DFT results

Task: estimate the r2SCAN-D4//ωB97X-D3(BJ) result for the gas-phase dissociation Sn(OH)(iPr-amd) → Sn(iPr-amd) + OH (iPr-amd: N,N'-diisopropylacetamidinato) (remark: not checked against measurements).
Answer: energy required to break the bond at T = 0 K 3.82 eV

Task: estimate the rev-vdW-DF2 result for an ordered monolayer of the thiol C12H10S (R-SH → RS* + ½ H2, R = biphenyl-4-yl) on pristine RuAl(110) (coverage 3.19 molecules nm⁻², 2 per surface cell) (remark: this kind of calculation missed its lab check; r2SCAN+rVV10's magnetism here may be an artefact; such changes were mostly too negative; a ring has leant over, and binds through its carbons).
Answer: ΔΦ -1.15 eV

Q: What does PBEsol + Kubo-Greenwood give for Ti randomly substituted for W in WC (P-6m2, no. 187) (mean over directions with stationary atoms, defect-to-lattice-site ratio 2.9:100, or 6% of the tungsten positions) (remark: the extrapolation to zero broadening is over 20% unsure)?
A: The ρ0 is 32.8 μΩ·cm and the specific residual resistivity of the defects ρ0/c is 11 μΩ cm per % of sites.

Q: What does PBEsol ΔSCF on HSE06 geometries give for an O atom (bonded to 1 H at 0.96 Å, 1 Si at 1.67 Å and 1 Zr at 2.28 Å; bonded to the added H; 1.6 Å into the amorphous SiO2 from the interface) at interstitial H (charge +1; 2.0 Å into the amorphous SiO2 from the interface) in a stack of ZrO₂ on SiO₂ (both amorphous) (remark: atoms' shifts narrowly missed their lab check; one small model of the interface; not converged with the cell's size)?
A: The change in the same atom's O 1s binding energy on introducing the defect is 3.27 eV and the O 1s binding-energy shift excluding final-state screening, vs. the same atom with no defect is 2.34 eV.